We ran r2SCAN+rVV10 on SrTeI (space group P2<sub>1</sub>/c) and found that its magnetic moment is 0.00 μ_B/atom. When NdSb<sub>2</sub> (space group Cmce) is calculated with r2SCAN+rVV10 (remark: 4f moments left out), the magnetic moment is 0.00 μ_B/atom. We ran r2SCANh on LiCsTeO<sub>3</sub> (space group R3m) and found that its magnetic moment is 0.00 μ_B/atom. We ran r2SCAN+rVV10 on K<sub>2</sub>GeCl<sub>6</sub> (space group I4/m) and found that its magnetic moment is 0.00 μ_B/atom. When half-Heusler FeTaSb (space group F-43m) is calculated with r2SCAN, the magnetic moment is 0.00 μ_B/atom. When EuRbS<sub>2</sub> (space group R-3m) is calculated with r2SCAN (remark: the magnetic order is undecided), the magnetic moment is 1.50 μ_B/atom. When Sn2BrF3 (space group P-3m1) is calculated with r2SCAN+rVV10, the magnetic moment is 0.00 μ_B/atom. We ran PBEsol on tetragonal GeP and found that its magnetic moment is 0.00 μ_B/atom. We ran r2SCAN+rVV10 on SnRb<sub>2</sub>Br<sub>6</sub> (space group P-3m1) and found that its magnetic moment is 0.00 μ_B/atom. When cubic ScF<sub>3</sub> is calculated with r2SCAN, the magnetic moment is 0.00 μ_B/atom. When Os<sub>3</sub>NiLi<sub>2</sub>Si<sub>2</sub> (space group P-4m2) is calculated with r2SCAN, the magnetic moment is 0.00 μ_B/atom. When CsYTe2 (space group P3m1) is calculated with r2SCAN+rVV10, the magnetic moment is 0.00 μ_B/atom. When Pb2NbMoSe4 (space group Pmm2) is calculated with rev-vdW-DF2, the magnetic moment is 0.00 μ_B/atom. When Sc3N2S (space group P-3m1) is calculated with r2SCAN, the magnetic moment is 0.00 μ_B/atom. We ran r2SCAN on TaTi<sub>2</sub>N<sub>3</sub> (space group P-3m1) and found that its magnetic moment is 0.00 μ_B/atom. We ran r2SCAN on Cu<sub>2</sub>SrLiP<sub>2</sub> (space group P-3m1) and found that its magnetic moment is 0.00 μ_B/atom.